Computed values

We ran DFT-r2SCAN on a (110) thin film of Al$_2$NiPt (~8 Å thick) and found that its work function is 4.86 eV.